First-principles data

compound & case & method & remark & result \\
\hline
the reaction Al(CH3)2I* → Al(CH3)2* + I* on Al/Cu-terminated η2-CuAl(001) (axes b < c < a) & - & harmonic transition-state theory on rev-vdW-DF2 & this method missed its lab check on barriers & log10 of the forward rate constant in s⁻¹ (200 °C) 8.7; log10 of the forward rate constant in s⁻¹ (300 °C) 9.4; log10 of the forward rate constant in s⁻¹ (400 °C) 10.0; log10 of the backward rate constant in s⁻¹ (300 °C, per site at unit coverages) 9.4; log10 of the reaction probability per collision from the gas (300 °C) 0.0 \\
reaction Ir(EtCp)(cod)* + O* → Ir(cyclo[C(CHCH3)CHCHCHCH])(cod)* + OH* on Ir(211) precovered with 7.7 O per nm² & 1.82 nm² cell, cod: 1,5-cyclooctadiene & harmonic transition-state theory on r²SCAN+rVV10//rev-vdW-DF2 & the same calculation in rev-vdW-DF2 missed its lab check on clean surfaces' barriers; may be too fast, as any rise to the separated fragments isn't counted & log10 of the forward rate constant in s⁻¹ (200 °C, per site at unit coverages) 5.3; log10 of the forward rate constant in s⁻¹ (300 °C, per site at unit coverages) 6.7; log10 of the forward rate constant in s⁻¹ (400 °C, per site at unit coverages) 7.7 \\